First-principles data

[rev-vdW-DF2] reaction Mo(EtCp)* + O* → Mo(cyclo[C(CHCH3)CHCHCHCH])* + OH* on Mo(110) (remark: this method puts whole depositions too far uphill): ΔEr (each adsorbed species calculated separately) = 0.49 eV
[HISS] N_O in amorphous Ga-Zn oxide (Ga:Zn = 5:1), O site originally coordinated by three Ga at 1.87, 1.93 and 1.95 Å, Fermi level at the CBM, relative to ½N₂ and ½O₂ (remark: a learned potential made the glass; not checked against measurements, and a related check on crystals missed; a single hole may be bound too weakly; one site in one model): defect formation energy E^f[X^q] for q = 0 = 4.79 eV
[rev-vdW-DF2//r2SCAN+rVV10] clean Ag(111) surface after uptake of 1.2 Cl atoms/nm², cell area 0.86 nm² (remark: r2SCAN+rVV10 missed its lab check on level shifts): work function = 5.09 eV, modification-induced work function change, ΔΦ = 0.35 eV
[LC-ωPBE-D3(BJ)/SMD//B3LYP-D4 with no outer waters] [Sn(OH)₄(H₂O)₂](aq) + C₂H₅NO₂ ⇌ [Sn(C₂H₄NO₂)(OH)₃(H₂O)](aq) + 2 H₂O, ligand, in any protonation state: glycinate (remark: not checked against measurements, and ωB97M-V/SMD's mean absolute error on binding constants is 8.1 log units): logarithmic equilibrium constant log K at 25 °C = 9.6